First-principles data

1. NaAgSc₂O₄ (P-3m1): r2SCAN+rVV10 calculated least direct gap 3.49 eV